Calculated properties

When a Zn atom (bonded to 4 O; 3.82 Å from the defect) at an O vacancy (charge +2; the missing O was bonded to 1 In, 1 Ga and 2 Zn; nearest metals Zn at 1.9 Å, Ga at 2.4 Å, Zn at 2.5 Å, In at 2.6 Å and Ga at 3.4 Å) in InGaZnO₄ with an amorphous structure is calculated with HSE06 on r2SCAN geometries (remark: such values missed their lab check; a learned potential made the glass; includes a lasting rearrangement of the glass), the quadrupole coupling C_Q of ⁶⁷Zn is -15.1 MHz.